Computed values

Crystal; Space group; Method; Result; expt.
Se1 Te1 W1; Pm; HSE06 hybrid DFT; calculated smallest direct gap 1.68 eV; -
Hg3 K1; P6_3/mmc; r2SCAN meta-GGA; formation energy -0.2 eV atom⁻¹; Hg3 K1 (phase not stated): formation enthalpy -20 kcal/mol (298 K)